First-principles data

## SnSO5 (space group C2/c)
DFT (PBEsol) results
modulus of rigidity (Hill average): 30.79 GPa
polycrystalline Young's modulus (Hill): 79.13 GPa
VRH Poisson's ratio: 0.285
longitudinal acoustic velocity (polycrystalline average): 4.978 km/s
transverse acoustic velocity vT in polycrystalline form: 2.730 km/s
elastic-constant Debye temperature TD: 382.9 K